Computed values

Task: estimate the DFT-HSE06 result for Ca_Ga in wurtzite GaN (P6₃mc, No. 186) (charge +1, spin 1, about Cs symmetry, nucleus: Ga with 4 N at 1.93 to 1.95 Å, 4.68 Å from the atom with the most spin, mean of 2 alike) (remark: the isotropic part lacks core polarization).
Answer: isotropic hf interaction constant a of ⁶⁹Ga -4.56 MHz and dipolar hyperfine coupling T(⁶⁹Ga) (A∥ = A_iso + 2T) 1.52 MHz